| Compound | Space group | Case | Theory | Remark | Formation enthalpy [eV per atom] |
|---|---|---|---|---|---|
| magnesium mercury tin antimonide MgHgSn2Sb4 | No. 82 | - | LDA | - | 0.0 |
| cesium lead zinc sulfide Cs2PbZn2S4 | No. 12 | - | r²SCAN | - | -1.1 |
| C12H10S2 | No. 14 | - | LDA | doubtful: it includes the strain energy of another functional's geometry | 0.2 |
| strontium palladium hydride Sr2PdH4 | No. 139 | - | PET-MAD-S 1.6 (machine-learned potential) | - | -0.6 |
| ordered Ga0.625Al0.375N | No. 38 | - | r²SCAN | - | -1.0 |
| gadolinium copper fluoride GdCuF6 | No. 166 | - | SevenNet-0 (machine-learned potential) | - | -2.5 |
| scandium telluride ScTe4 | No. 124 | - | PBEsol | - | -0.6 |
| Rb2FeO4 | Cmcm | spins ferromagnetic | MS2 | doubtful: it includes the strain energy of another functional's geometry | -1.5 |
| Au2K2SeS5 | No. 5 | - | r²SCAN | - | -0.5 |
| Sc-Ir-Cu-Al compound Sc3IrCu2Al3 | No. 189 | - | PBEsol | - | -0.6 |
| lithium bismuth oxide LiBi3O8 | No. 12 | - | mBEEF | - | -0.9 |
| Co3Ag2Cu2 | I4mm | - | r²SCAN | - | 0.2 |